PET-OMat-S (machine-learned potential) run on Heusler AlNi2Ti finished: average volume per atom = 13 Å3/atom